{"formula": "Sn₂₇Sr₅₃", "sg": "F-43m", "case": "element: Sr, temperature: 1000, vacancies: 0", "xc": "PET-OMat, by classical dynamics", "log10 of the Sr tracer diffusivity D* (or its upper limit) from 1000 K MD simulations of the pristine crystal with a universal ML force field [cm²/s]": -6.39, "universal-potential MD activation energy Q for strontium diffusion in the ideal crystal [eV]": 0.95}